formula, space group, functional, remark, mixing energy relative to Sn2Ge2Se3Te and Sn2Ge2S3Te in the Pm structure [meV per atom]
Sn2Ge2Se2STe, "Pm, no. 6", HSE06, doubtful: it includes the strain energy of another functional's geometry, -1.649